Calculated properties

With r²SCAN-L, we obtain for the point defect Tl_Na (q = 0) in Fr2NaTlCl6 (#225) (pure-element reservoirs, 40-atom supercell) (remark: doubtful: it includes the strain energy of another functional's geometry) an E_form of 1.9 eV.